Calculated properties

According to r²SCAN, Ho4NiGa12(100) surface in Im-3m (Ga termination above Ho4Ga2) has an E_vac − EF of 3.45 eV.